Compound	Symmetry	Case	Theory	Result
Pd8Mn	I4/mmm	-	r2SCAN	volume 14.9 Å³ per atom
C24H18NPS	P-1	at 1 GPa	RS-DDH	computed smallest direct gap 4.742 eV
C7H10O5	P2_1	-	rVV10	lowest optical phonon at the zone centre (negative if imaginary) 49.27 cm⁻¹
CoPt7	I4/mmm	(001) in-plane biaxial strain of +0.8%	EAM (force field)	energy relative to the unstrained cell 1.445 meV/atom; mean in-plane stress, positive in tension 1.962 GPa